Within r2SCAN meta-GGA, a Ga atom (bonded to 5 O; 3.67 Å from the defect) at an O vacancy (charge +2; the missing O was bonded to 2 Ga and 1 Zn; nearest metals Ga at 2.0 Å, Ga at 2.3 Å, Zn at 2.5 Å, Ga at 3.1 Å and Ga at 3.4 Å) in amorphous Ga-Zn mixed oxide with a molar Ga-to-Zn ratio of 2:1 (remark: such values missed their lab check; a learned potential made the glass; includes a lasting rearrangement of the glass) is found to have a quadrupole coupling C_Q of ⁷¹Ga of -11.0 MHz and a field-gradient asymmetry η of 0.41.

WCl₅ adsorbed on Si(111) with monolayer CH₃ termination of the top Si atoms (0.87 intact molecules per nm²) was studied in rev-vdW-DF2//r2SCAN+rVV10 (remark: not checked against measurements; the gap nearly closes, so it's sensitive to the cell and method), where its adsorption energy (negative if bound) equals -0.54 eV.